DFT results

1. Al₂MoO₆ (P4₂/mnm, No. 136): DFT (r2SCAN) ⟨q_Bader⟩(Al) 2.60 e, ⟨q_Bader⟩(Mo) 2.96 e, ⟨q_Bader⟩(O) -1.36 e
2. Ni₅PdCu₆ (Immm, No. 71): DFT (r2SCAN) ⟨q_Bader⟩(Ni) -0.01 e, ⟨q_Bader⟩(Pd) -0.40 e, ⟨q_Bader⟩(Cu) 0.08 e